First-principles data

According to DFT (LDA), SnInCuAu in P3m1 (remark: doubtful: it includes the strain energy of another functional's geometry) has an energy of mixing ΔE_mix (reference states: AuCuSn2 and AuCuIn2, both in space group P-3m1) of -14.49 meV per atom.